Simulation summary

r²SCAN+rVV10 run on SrMgCdBr6 in P-31c finished: ΔE_f = -1.69 eV/atom